Simulation summary

Au4NiY5 [P4/mmm, no. 123], (101) surface, slab thickness = 13.8 Å
functional: GGA-PBEsol
surface energy σ: 1.27 J/m²

MnPSe4 [C2/m], As substituting for Se (next to 1 Mn and 2 P), 1 in 24
functional: rVV10
lattice parameter a: 11.86 angstrom
b: 3.559 angstrom
lattice parameter c: 6.250 angstrom
doped-site bond distance d_avg, averaged over the 3 nearest neighbours: 2.461 angstrom
atomic volume change ΔΩ/Ω0: -0.632 %